Calculated properties

Task: estimate the r2SCAN result for the Σ17(530)[001] symmetric tilt interface in a bicrystal of fcc Ir (remark: this method missed its lab check).
Answer: grain-boundary energy γ_GB 1.942 J/m^2 and excess volume per unit area 0.39 angstrom

Task: estimate the HSE06 result for Na_ad on free-standing ML 2H-WSe2 (remark: depends on the cell's size; not checked against measurements).
Answer: defect formation energy in the neutral charge state, with the Na chemical potential set by bcc Na 0.51 eV

Task: estimate the scalar-relativistic LDA result for a two-atom system of uncharged He and Ni in free space (lowest electronic state found, head-on collision, vs. center-of-mass energy) (remark: not checked against measurements).
Answer: r_min at 1000 eV 0.2211 angstrom and r_min at 3000 eV 0.1217 angstrom

Task: estimate the RPBE on r2SCAN geometries result for substitutional Ge on the W site at a stacking fault on the (110) plane in tetragonal WSi2 (space group I4/mmm, #139) (displacement vector 1/4[1-11]) (remark: not checked against measurements).
Answer: segregation energy at the site closest to the fault plane (negative = bound) -0.257 eV and E_seg at the most stable site near the fault, negative for binding -0.361 eV

Task: estimate the r2SCAN+rVV10 result for lone Li atom on a substrate-free pristine 1T-HfSe2 single layer (remark: this method missed its lab check).
Answer: E_sheet + E_free atom − E_sheet+atom at the most stable site 2.69 eV and ΔE at the most stable site vs. bulk Li -1.06 eV

Q: What does r2SCAN+rVV10 give for the etch step (*O)SiF3 + HF(g) + H2O(g) → *OH + H2O(g) + SiF4(g) (HF breaking the last Si-O back bond, with H2O as the proton's relay; once the site has reacted with 2 HF) on amorphous SiO2 with a free OH density of 1.4 nm⁻² (scission of the 1.59 Å bond at the Si with starting bonds Si-F 1.56, 1.57, 1.58 Å and Si-O 1.59 Å, in-plane cell area 1.45 nm²) (remark: a lower adsorbed state, with the proton already passed, may exist; one patch of a glass that a learned potential made; one site of one small amorphous model; the saddle covers only a later part of the step; the surface is metastable, as it has a lower form)?
A: The zero-point vibrational energy (ZPVE) correction to the barrier height from the adsorbed state is -0.09 eV.

Task: estimate the harmonic transition-state theory on optB88-vdW//rev-vdW-DF2 result for the reaction Cu(hfac)2* → Cu(CF3C(O)CC(CF3)O)(hfac)* + H* on Al-terminated θ-CuAl2(001) precovered with 3.8 CH3 per nm² (1.83 nm² cell, hfac: hexafluoroacetylacetonate) (remark: the same calculation in rev-vdW-DF2 missed its lab check on clean surfaces' barriers; the surface itself rearranges; the search may have missed a lower arrangement of the layer; may be too fast, as any rise to the separated fragments isn't counted).
Answer: log10(reaction probability per collision from the gas) at 300 °C, site blocking by the layer ignored 0.0

Q: What does PBEsol give for the band of the antisymmetric deformation of CH3 bonded to Si (6 modes per cell) at the reacting site after the step Si-H* + SiMe3(NMe2) → Si-SiMe3* + HNMe2 on Si(110) with each topmost Si atom capped by a single H (cell area 1.3 nm²) (remark: not checked against measurements; the product may have lower forms)?
A: The integrated IR absorption intensity per cell, polarised along the surface normal is 3.6 km/mol.

Q: What does HSE06 give for Mn interstitial migration in AlN (path: the lowest for long-range travel within one plane, charge +2) (remark: not checked against measurements)?
A: The migration energy barrier is 1.31 eV and the pressure derivative of the migration barrier, dE_m/dP is 2.1 Å³.

Task: estimate the B3LYP-D4/C-PCM with no outer waters result for aqueous [WO(OH)3(H2O)2] (distorted octahedral, doublet).
Answer: W–O distance (terminal oxo) 1.729 angstrom, min. bond length (W-OH) 1.953 angstrom, longest W–O(hydroxide) bond length 1.991 angstrom, shortest bond distance between tungsten and an aqua ligand 2.185 angstrom and greatest tungsten–oxygen bond length to an aqua ligand 2.422 angstrom

Task: estimate the scalar-relativistic r2SCAN result for a two-atom system of uncharged Tl and Bi in free space (lowest-energy electronic solution found, classical scattering integral over the repulsive part of the pair potential, energy as E_CM) (remark: not checked against measurements).
Answer: cross section for momentum transfer at an energy of 100 eV 6.34 Å², cross section for momentum transfer at an energy of 300 eV 4.28 Å², cross section for momentum transfer at an energy of 1000 eV 2.55 Å² and cross section for momentum transfer at an energy of 3000 eV 1.46 Å²

Q: What does r2SCAN give for an O atom (neighbours Ga at 1.86 Å (which has 3 O), Ga at 1.88 Å (4 O), In at 2.25 Å (6 O); 2.88 Å from the defect) at an O vacancy (charge +1; the missing O was bonded to 1 In and 2 Ga; nearest metals Ga at 1.8 Å, Ga at 1.9 Å, In at 2.0 Å, Ga at 3.0 Å and Ga at 3.3 Å) in amorphous In-Ga oxide (In:Ga = 1:2) (remark: a learned potential made the glass; this form is never the stable one in HSE06)?
A: The s-orbital spin population in the atom's PAW sphere is 0.007 electrons and the p spin population ρ_p inside the atom's PAW sphere is 0.048 electrons.

Task: estimate the scalar-relativistic CCSD(T) result for an isolated pair of neutral Lu and Tl atoms (lowest electronic state found, head-on collision, by centre-of-mass energy) (remark: not checked against measurements; lacks spin-orbit coupling, which matters here).
Answer: r_min at 1 eV 2.242 angstrom, r_min at 3 eV 2.098 angstrom, r_min at 10 eV 1.849 angstrom, r_min at 30 eV 1.575 angstrom and r_min at 100 eV 1.270 angstrom

Task: estimate the BEEF-vdW on rev-vdW-DF2 geometries result for an ordered monolayer of the phosphonic acid C10H6F17O3P (R-PO(OH)2 → RPO3* + H2, R = 1H,1H,2H,2H-perfluorodecyl) on adsorbate-free TiN(100) (remark: this kind of calculation missed its lab check).
Answer: packing density with the lowest energy per molecule among 2.8, 3.2 and 3.74 2.80 molecules/nm²

Task: estimate the HSE06 result for H interstitial near the interface of noncrystalline SiO2 on noncrystalline InGaZnO4 (model 2) (host a-InGaZnO4, depth from interface 1: 3.1 Å, bonded neighbors: 1 O at q = +1, 1 Zn at q = -1) (remark: one site in one model; one charge is only metastable; the glass itself may hold the carrier; its depth differs with its charge; this method missed its lab check).
Answer: trap energy E_T − E_V for the +1/-1 transition, with respect to the a-InGaZnO4 valence band 3.51 eV, (+1/-1) charge transition level below the CBM of amorphous InGaZnO4 -0.89 eV, trap energy E_T − E_V for the +1/-1 transition, with respect to the a-SiO2 valence band 4.97 eV and (+1/-1) charge transition level below the CBM of amorphous SiO2 2.50 eV

Task: estimate the a collision-limit estimate on ωB97M-V//PBE0-D3(BJ) result for the gas-phase reaction Si(NMe2)3(NEt2) → Si(NMe2)2(NEt2) + NMe2 (remark: not checked against measurements).
Answer: upper bound on log10(k∞/s⁻¹) at 200 °C -25.4, upper bound on log10(k∞/s⁻¹) at 300 °C -17.3 and upper bound on log10(k∞/s⁻¹) at 400 °C -11.7

Q: What does LAK on r2SCAN geometries give for an O atom (bonded to 2 In and 1 Ga; 3.62 Å from the defect) at an O vacancy (charge 0; the missing O was bonded to 2 In and 1 Ga; nearest metals In at 1.7 Å, In at 2.1 Å, Ga at 2.4 Å, Ga at 3.1 Å and Ga at 3.4 Å) in amorphous InGaZnO4 generated with a cooling rate of 270 K/ps (remark: such values missed their lab check; a learned potential made the glass; the structure isn't a minimum in HSE06)?
A: The ¹⁷O QCC (C_Q) is 5.11 MHz.

Task: estimate the r2SCAN+rVV10 result for one H2 molecule in amorphous SiBCN with 8% H (modelled as Si28B24N54C8H10) (remark: not checked against measurements; the glass is a bond-switching model; for the intact gas, which may also react with the glass).
Answer: median permeation activation energy E_P (5 cells, maximum along the most favorable pathway through the glass, measured from the free gas) 0.36 eV, median ZPE-corrected permeation barrier over 5 cells, from the free gas to the highest point of the easiest path through the amorphous network 0.48 eV, median of E_TS − E_min for diffusion over 5 cells (TS: highest point of the easiest path through the glass, min: lowest-energy site) 0.52 eV and diffusion barrier height ΔE‡ + ΔZPE (highest point of the easiest path through the glass minus the lowest site, median of 5 cells) 0.57 eV

Task: estimate the HSE06-D3(BJ) on r2SCAN+rVV10 geometries result for a parallel-aligned BN homobilayer undergoing in-plane interlayer translation from Ab Bc to Ab Ca registry (4 GPa out-of-plane compression, bottom-to-top site notation, anions capitalized) (remark: not checked against measurements).
Answer: change in the electrostatic potential step (top vacuum minus bottom vacuum) -411.6 mV and switchable out-of-plane polarization P_2D (half the absolute change in dipole per area) 1.822 pC/m

Q: What does HSE06 ΔSCF on r2SCAN geometries give for Nb on Zn's site in wurtzite ZnO (space group P63mc) (charge +3, atom: Zn with 3 O at 1.90 Å, 5.4 Å from the defect) (remark: such values missed their lab check, which had only other elements)?
A: The Zn 2p core-electron binding energy shift (ΔCEBE) relative to the pristine lattice is 1.72 eV.

Q: What does r2SCAN-D4//ωB97X-D3(BJ) give for gaseous 2-C4F6 (name: hexafluoro-2-butyne)?
A: The AIE is 11.78 eV.

Task: estimate the r2SCAN + transition-state theory result for hydrogen interstitial (H_i) in amorphous In2O3 (number of atoms: 180, sample index: 6) (remark: a learned potential made the glass; not checked against measurements).
Answer: H/D diffusivity ratio, D_H/D_D, at 100 °C 2.7, H/D diffusivity ratio, D_H/D_D, at 200 °C 2.2, H/D diffusivity ratio, D_H/D_D, at 300 °C 1.9 and H/D diffusivity ratio, D_H/D_D, at 400 °C 1.7

Task: estimate the r2SCAN-D4//ωB97X-D3(BJ) result for dissociative electron attachment to gas-phase TaCl3Br yielding Br⁻ and TaCl3 (remark: not checked against measurements; a ground state's spin is unsure).
Answer: 0 K thermochemical threshold energy 0.47 eV

Q: What does r2SCAN+rVV10 give for the etch reaction 1/2 Sc2O3(s) + 3 HCOOH(g) → Sc(HCOO)3(g) + 1.5 H2O(g) of bulk solid phase of Sc2O3 (space group Ia-3)?
A: The net reaction energy per atom removed is 0.77 eV.

Task: estimate the transition-state theory on r2SCAN+rVV10 result for bis(ethylcyclopentadienyl)ruthenium adsorbed on a full inhibitor layer of acetylacetone (enol) (bound by Hacac + OH* → C5H7O2* + H2O; 3.6 per nm²), less one molecule per cell, on amorphous Al2O3 with 7.2 OH per nm² (1.11 nm² cell, gas at 10 Pa) (remark: not checked against measurements; one patch of a glass that a learned potential made; the slab has a lower form; with estimated vibrations).
Answer: log10 of the equilibrium fractional coverage by the intact molecule at 250 °C, ignoring reactions -7.9

Q: What does harmonic transition-state theory on optB88-vdW//rev-vdW-DF2 give for the CCHCH2CH(O)CHC + O → CCHCH(O)CH2CC + OH reaction with all species adsorbed on W(110) (remark: the same calculation in rev-vdW-DF2 missed its lab check on barriers)?
A: The log10 of the site-normalized forward rate constant in s⁻¹ at unit coverages, 200 °C is -3.8, the log10 of the site-normalized forward rate constant in s⁻¹ at unit coverages, 300 °C is -0.9, the log10 of the site-normalized forward rate constant in s⁻¹ at unit coverages, 400 °C is 1.1 and the log10 of the backward rate constant in site⁻¹ s⁻¹ at 300 °C and unit coverages is 2.8.

Task: estimate the r2SCAN+rVV10 result for the reaction Si-N + HF → Si-F + H-N of one molecule with one Si-N bond in hydrogenated amorphous silicon carbonitride (a-SiCN:H, 39 at.% H, Si36N22C28H54 cell) (at one 1.77 Å bond picked as typical, with the attacked Si bonded to 1 N and 3 C, and the leaving N to 3 Si at angles of 113° and 119° to the bond, with the molecule beside it, before it reacts) (remark: the glass is a bond-switching model).
Answer: Si(attacked)–N(leaving) distance 1.81 angstrom, Si–F_mol distance at the attacked Si 3.47 angstrom, distance d(F–H) between the molecule's F and the H being transferred 0.99 angstrom and leaving N–transferred H separation 1.59 angstrom

Task: estimate the LAK on r2SCAN geometries result for a Ga atom (bonded to 5 O; 3.81 Å from the defect) at an O vacancy holding one H (charge -1; as H on metal; the missing O was bonded to 2 In and 2 Zn; nearest metals Ga at 1.6 Å, In at 1.6 Å, Zn at 2.1 Å, Ga at 3.2 Å and Zn at 3.4 Å) in amorphous 3:1:1 indium-gallium-zinc oxide (remark: such values missed their lab check; a learned potential made the glass; it may ionize in a larger cell; metals trap two of the electrons, and in HSE06 such forms are almost never as stable as charge +1).
Answer: ⁷¹Ga quadrupolar coupling constant C_Q 13.4 MHz

Task: estimate the r2SCAN ΔSCF on r2SCAN+rVV10 geometries result for a C atom (in C10H9Ru; bonded to H, 2 C and Ru; one of 9 alike) of reacted RuCp2 (split into C10H9Ru (on Co) and H (on Co)) on clean (0001) surface of cobalt (adsorbed at a surface density of 1.19 × 10¹⁴ per cm²) (remark: not checked against measurements; other products may be lower; the hole is probably overscreened in this small cell; a charge-transfer final state, so the main line may lie higher).
Answer: vacuum-referenced C 1s binding-energy shift (work function of the adsorbate-free surface added) vs. C bonded to H, 2 C and Ru in gas-phase bis(cyclopentadienyl)ruthenium 0.00 eV and final-state (screening) part of the C 1s shift (relative to C bonded to H, 2 C and Ru in gaseous RuCp2, after adding the adsorbate-free surface's work function) -1.65 eV

Q: What does PBEsol ΔSCF on r2SCAN+rVV10 geometries give for an N atom (in C6H18HfN3; bonded to 2 C and Hf, and to La of the surface) of the adsorbed product of the step Hf(NMe2)4 → Hf(NMe2)3* + NMe2* on hexagonal La2O3 with a bare (0001) surface (adsorbed at a surface density of 0.83 × 10¹⁴ per cm²) (remark: its lab check passed, but had no case like this; the product may have lower forms; a little less sure, as it converged slowly)?
A: The E_B(N 1s) (adsorbate-free surface E_vac = 0, calibrated to one experimental line) is 402.22 eV.

Task: estimate the r2SCAN with half a core hole result for an O atom (neighbours Ga at 1.89 Å (which has 4 O), Zn at 1.98 Å (4 O), Zn at 2.01 Å (4 O), Zn at 2.03 Å (5 O)) in amorphous 4:2:3 indium-gallium-zinc oxide (pristine structure from quench run 2, 1 eV line broadening, absolute energy scale set by the measured peak of ZnO) (remark: such values missed their lab check; a learned potential made the glass).
Answer: photon energy at which the O K-edge absorption cross section first reaches 0.25 Mb 532.49 eV, center of gravity of the O K-edge absorption from 528 to 548 eV 538.95 eV, X-ray absorption peak energy E_p (O K edge, 1st of 3 peaks) 538.2 eV, O K-edge XAS peak position (peak 2 of 3) 541.4 eV and E_peak (O K-edge absorption, peak 3 of 3) 546.2 eV

Task: estimate the rev-vdW-DF2 on r2SCAN+rVV10 geometries result for the reaction Si-CH3 + H2 → Si-H + CH4 of one molecule with one Si-CH3 bond in Si27C18O45H54 supercell representing low-k OSG (SiCOH) with 2 terminal methyls per 3 Si (1.83 Å bond selected for a low-energy activated complex, first shell of 3 O and 1 C for the attacked Si, 3 H and 1 Si for the leaving C, Si–C–neighbor angles 110°, 111°, 113°) (remark: not checked against measurements; the glass is a bond-switching model).
Answer: relative energy ΔE of the reactant complex (free gas + empty glass = 0) -0.02 eV